When the solute Co on the (100) surface of Cu (Fm-3m) (unreconstructed, with the step along [011], on the vicinal (9 -1 1) surface with terraces 11.4 Å wide, one Co per 7.6 Å of step, with Co as an adatom on the terrace) is calculated with LDA on rescaled PBEsol geometries, the magnetic moment of Co is 1.7 μB.